First-principles data

MGGAC gives Pd substituting for Co (site 4 of 7) in Co7NiCu4 (space group P3m1) (4.76% Pd) a D(E) averaged from about 0.4 eV below to about 0.4 eV above E$_{F}$ of 0.665 states/eV per atom, a DOS spin polarization near E$_{F}$ of -53.64 %, a net spin magnetization integrated over the cell of 36.73 μB and a maximum site-projected spin moment of 1.925 μB.

HSE predicts that the neutral V$_{O}$ defect (site 1 of 4) in LaTi$_{2}$AlO$_{6}$ (space group Pmc2$_{1}$, no. 26) (40 atoms per supercell) has a D(E) averaged from about 0.4 eV below to about 0.4 eV above E$_{F}$ of 0.244 states/eV per atom.

HSE12s predicts that HfNbNiGe2 (space group C2/m) has a D(E) averaged from about 0.4 eV below to about 0.4 eV above E$_{F}$ of 0.379 states/eV per atom.

HSE predicts that ScAl2Si2 (space group P-3m1) has a D(E) averaged from about 0.4 eV below to about 0.4 eV above E$_{F}$ of 0.273 states/eV per atom.

r2SCAN+SOC predicts that the neutral V$_{Ga}$ defect (next to 8 Ga and 4 Hf) in HfZrGa$_{6}$ (space group P4/mmm, no. 123) (32 atoms per supercell) has a D(E) averaged from about 0.4 eV below to about 0.4 eV above E$_{F}$ of 0.332 states/eV per atom.

r²SCAN gives a neutral As-on-N antisite (site 2 of 3) in Ga2NAs (space group Pm) (24-atom cell) a D(E) averaged from about 0.4 eV below to about 0.4 eV above E$_{F}$ of 0.068 states/eV per atom.

SOGGA gives the neutral V$_{Sc}$ defect (next to 12 Fe, 1 Sc and 3 Ti) in Sc$_{3}$TiFe$_{8}$ (space group R3m, no. 160) (36 atoms per supercell) (remark: doubtful) a D(E) averaged from about 0.4 eV below to about 0.4 eV above E$_{F}$ of 0.917 states/eV per atom, a DOS spin polarization near E$_{F}$ of -4.98 %, a net spin magnetization integrated over the cell of 34.66 μB and a maximum site-projected spin moment of 1.878 μB.

r2SCAN+rVV10+SOC gives TaMo$_{6}$ (space group R$\bar{3}$, no. 148) a D(E) averaged from about 0.4 eV below to about 0.4 eV above E$_{F}$ of 0.509 states/eV per atom.